{"compound": "the aqueous cleavage of the B-O bond of B(OH)2-OSi(OH)3 (a cluster model of borosilicate glass) by HF", "system": "2 further explicit waters, etchant at 1 mol/L, associative path", "method": "r2SCAN-D4/SMD//B3LYP-D4", "remark": "this method missed its lab check; the change with temperature is unreliable", "lg(k/s⁻¹) per bond from Eyring theory at 80 °C and c(etchant) = 1 mol/L": 4.3}